| Formula | Space group | Method | Reflectance (450 nm) [%] | Reflectance (550 nm) [%] | Reflectance (633 nm) [%] | Reflectance (650 nm) [%] |
|---|---|---|---|---|---|---|
| Y3Se4 | #139 | r²SCAN+rVV10 | 24 | 19 | 15 | 14 |
| ScAu4In | #12 | r2SCAN | 53 | 60 | 62 | 62 |
| Gd2OsIrP2O2 | #115 | r2SCAN | 40 | 45 | 41 | 40 |
| Co5Ir | #65 | r2SCAN | 58 | 65 | 64 | 64 |
| Ba3ZnSi3 | #44 | r2SCAN | 40 | 39 | 37 | 38 |
| Ba2AgAu4Si3 | #115 | r2SCAN | 50 | 58 | 54 | 54 |
| ScTiCu4ZnGa | P4/mmm | r2SCAN | 38 | 40 | 46 | 48 |
| Zr6ON | P-31c | r2SCAN | 51 | 51 | 53 | 53 |
| La2YAs3 | #139 | r²SCAN+rVV10 | 34 | 33 | 35 | 35 |
| BaMgAu4Sn2 | #166 | r2SCAN | 60 | 59 | 65 | 66 |
| Mg3Cu2Ga4 | #12 | r2SCAN | 71 | 68 | 64 | 64 |
| CoPt3 | Pmm2 | r2SCAN | 63 | 68 | 70 | 70 |